When atomic Cl adsorbed on Si-terminated hexagonal MoSi2(10-11) is calculated with r²SCAN+rVV10//rev-vdW-DF2 (remark: the same calculation in rev-vdW-DF2 missed its lab check on binding energies), the harmonic-oscillator adsorption free energy at 10 Pa, 200 °C is -2.71 eV, the harmonic-oscillator adsorption free energy at 10 Pa, 300 °C is -2.50 eV and the harmonic-oscillator adsorption free energy at 10 Pa, 400 °C is -2.29 eV.

When SiI3OC(CH3)(CHC(CH3)(O)) adsorbed on the silicon-terminated (011) surface of IrSi (indexed with b < a < c) is calculated with r²SCAN+rVV10//rev-vdW-DF2 (remark: the same calculation in rev-vdW-DF2 missed its lab check on binding energies; a lower, chelated state may have been missed), the harmonic-oscillator adsorption free energy at 10 Pa, 200 °C is -1.32 eV, the harmonic-oscillator adsorption free energy at 10 Pa, 300 °C is -0.99 eV and the harmonic-oscillator adsorption free energy at 10 Pa, 400 °C is -0.67 eV.

When CH3CCH adsorbed on Ru(10-15) is calculated with rev-vdW-DF2 (remark: this method missed its lab check on binding energies), the harmonic-oscillator adsorption free energy at 10 Pa, 200 °C is -2.02 eV, the harmonic-oscillator adsorption free energy at 10 Pa, 300 °C is -1.76 eV and the harmonic-oscillator adsorption free energy at 10 Pa, 400 °C is -1.50 eV.

When IrCl3/Ir(111) is calculated with rev-vdW-DF2 (remark: this method missed its lab check on binding energies), the harmonic-oscillator adsorption free energy at 10 Pa, 200 °C is -3.17 eV, the harmonic-oscillator adsorption free energy at 10 Pa, 300 °C is -2.88 eV and the harmonic-oscillator adsorption free energy at 10 Pa, 400 °C is -2.58 eV.

We ran r²SCAN+rVV10//rev-vdW-DF2 on BH2N(C(CH3)(NCH3))(CH3) adsorbed on Rh(111) (remark: the same calculation in rev-vdW-DF2 missed its lab check on binding energies; the slab's lower magnetic state isn't used) and found that its harmonic-oscillator adsorption free energy at 10 Pa, 200 °C is -1.94 eV, its harmonic-oscillator adsorption free energy at 10 Pa, 300 °C is -1.62 eV and its harmonic-oscillator adsorption free energy at 10 Pa, 400 °C is -1.31 eV.

We ran RPBE//rev-vdW-DF2 on NbI3 adsorbed on Si-terminated NbSi2(10-12) (remark: the same calculation in rev-vdW-DF2 missed its lab check on binding energies; the surface itself rearranges) and found that its harmonic-oscillator adsorption free energy at 10 Pa, 200 °C is -1.90 eV, its harmonic-oscillator adsorption free energy at 10 Pa, 300 °C is -1.59 eV and its harmonic-oscillator adsorption free energy at 10 Pa, 400 °C is -1.28 eV.

When Al(EtCp) adsorbed on Al/Ir-terminated IrAl(110) is calculated with RPBE//rev-vdW-DF2 (remark: the same calculation in rev-vdW-DF2 missed its lab check on binding energies), the harmonic-oscillator adsorption free energy at 10 Pa, 200 °C is -1.20 eV, the harmonic-oscillator adsorption free energy at 10 Pa, 300 °C is -0.92 eV and the harmonic-oscillator adsorption free energy at 10 Pa, 400 °C is -0.64 eV.

When MoOBr2/Mo(321) is calculated with r²SCAN+rVV10//rev-vdW-DF2 (remark: the same calculation in rev-vdW-DF2 missed its lab check on binding energies; a pose with a barely broken bond is lower; some starts fell apart, so it may be short-lived), the harmonic-oscillator adsorption free energy at 10 Pa, 200 °C is -5.26 eV, the harmonic-oscillator adsorption free energy at 10 Pa, 300 °C is -4.96 eV and the harmonic-oscillator adsorption free energy at 10 Pa, 400 °C is -4.66 eV.

When Ni(iPr-dad)2 adsorbed on Si-terminated NiSi2(111) (iPr-dad: 1,4-diisopropyl-1,4-diazabutadiene) is calculated with r²SCAN+rVV10//rev-vdW-DF2 (remark: the same calculation in rev-vdW-DF2 missed its lab check on binding energies), the harmonic-oscillator adsorption free energy at 10 Pa, 200 °C is 0.10 eV, the harmonic-oscillator adsorption free energy at 10 Pa, 300 °C is 0.40 eV and the harmonic-oscillator adsorption free energy at 10 Pa, 400 °C is 0.70 eV.

We ran optB88-vdW//rev-vdW-DF2 on CH3F adsorbed on CoSi(100) exposing both Co and Si atoms (remark: the same calculation in rev-vdW-DF2 missed its lab check on binding energies) and found that its harmonic-oscillator adsorption free energy at 10 Pa, 200 °C is 0.66 eV, its harmonic-oscillator adsorption free energy at 10 Pa, 300 °C is 0.86 eV and its harmonic-oscillator adsorption free energy at 10 Pa, 400 °C is 1.06 eV.

We ran optB88-vdW//rev-vdW-DF2 on CH3NCH2 adsorbed on NiSi(111) exposing both Ni and Si atoms (remark: the same calculation in rev-vdW-DF2 missed its lab check on binding energies) and found that its harmonic-oscillator adsorption free energy at 10 Pa, 200 °C is -0.99 eV, its harmonic-oscillator adsorption free energy at 10 Pa, 300 °C is -0.71 eV and its harmonic-oscillator adsorption free energy at 10 Pa, 400 °C is -0.43 eV.

When TiF4 adsorbed on Ti5Si3(0001) exposing both Si and Ti atoms is calculated with r²SCAN+rVV10//rev-vdW-DF2 (remark: the same calculation in rev-vdW-DF2 missed its lab check on binding energies; run without spin, with rev-vdW-DF2's change with spin added; the program warned about an electronic state), the harmonic-oscillator adsorption free energy at 10 Pa, 200 °C is -1.47 eV, the harmonic-oscillator adsorption free energy at 10 Pa, 300 °C is -1.21 eV and the harmonic-oscillator adsorption free energy at 10 Pa, 400 °C is -0.96 eV.

We ran r²SCAN+rVV10//rev-vdW-DF2 on NH3 adspecies on the Al termination of Al3Ta(110) (remark: the same calculation in rev-vdW-DF2 missed its lab check on binding energies) and found that its harmonic-oscillator adsorption free energy at 10 Pa, 200 °C is 0.13 eV, its harmonic-oscillator adsorption free energy at 10 Pa, 300 °C is 0.34 eV and its harmonic-oscillator adsorption free energy at 10 Pa, 400 °C is 0.54 eV.

We ran optB88-vdW//rev-vdW-DF2 on H2O adsorbed at the Ni-terminated (100) face of δ-Ni2Si, with axes b < a < c (remark: the same calculation in rev-vdW-DF2 missed its lab check on binding energies) and found that its harmonic-oscillator adsorption free energy at 10 Pa, 200 °C is 0.40 eV, its harmonic-oscillator adsorption free energy at 10 Pa, 300 °C is 0.61 eV and its harmonic-oscillator adsorption free energy at 10 Pa, 400 °C is 0.81 eV.

We ran r²SCAN+rVV10//rev-vdW-DF2 on AlFI2* on γ-TiAl(110) with Al termination (remark: the same calculation in rev-vdW-DF2 missed its lab check on binding energies; some starts fell apart, so it may be short-lived; the slab's lower magnetic state isn't used) and found that its harmonic-oscillator adsorption free energy at 10 Pa, 200 °C is -1.18 eV, its harmonic-oscillator adsorption free energy at 10 Pa, 300 °C is -0.90 eV and its harmonic-oscillator adsorption free energy at 10 Pa, 400 °C is -0.63 eV.

When NH3 adsorbed on Si-terminated HfSi(210) (axes b < c < a) is calculated with r²SCAN+rVV10//rev-vdW-DF2 (remark: the same calculation in rev-vdW-DF2 missed its lab check on binding energies), the harmonic-oscillator adsorption free energy at 10 Pa, 200 °C is -0.31 eV, the harmonic-oscillator adsorption free energy at 10 Pa, 300 °C is -0.10 eV and the harmonic-oscillator adsorption free energy at 10 Pa, 400 °C is 0.12 eV.